formula; symmetry; system; method; remark; result
wurtzite GaN; P63mc; Rh(i) defect, charge 0, spin 1/2, about C1 symmetry, nucleus: Ga with 4 N at 1.89 to 2.12 Å and 1 Rh at 2.30 Å, 2.3 Å from the atom with the most spin; HSE06; -; "quadrupole coupling eQVzz/h of ⁶⁹Ga 41.6 MHz; field-gradient asymmetry η 0.62; net spin on the atom (in its Voronoi cell) -0.001 electrons; net s spin on the atom (in its PAW sphere) -0.004 electrons; net p spin on the atom (in its PAW sphere) -0.004 electrons; net d spin on the atom (in its PAW sphere) 0.005 electrons"
monoclinic Ga2O3; -; Se(O) defect, charge +1, spin 1/2, on the O site with 3 Ga at a mean 1.91 Å, about C1 symmetry, nucleus: Ga with 5 O at 1.91 to 2.07 Å and 1 Se at 2.51 Å, 2.51 Å from the atom with the most spin; PBEsol on HSE06 geometries; this charge is never the stable one; "quadrupole coupling eQVzz/h of ⁶⁹Ga -5.97 MHz; net spin on the atom (in its Voronoi cell) 0.037 electrons"
alpha-quartz SiO2; P3221; Ga(Si)–Cu(i), charge -1, spin 1/2, about C1 symmetry, nucleus: Ga with 4 O at 1.77 to 1.85 Å, part of the defect, 2.82 Å from the atom with the most spin; r²SCAN on HSE06 geometries; this charge is never the stable one; "quadrupole coupling eQVzz/h of ⁶⁹Ga 25.6 MHz; net spin on the atom (in its Voronoi cell) 0.002 electrons"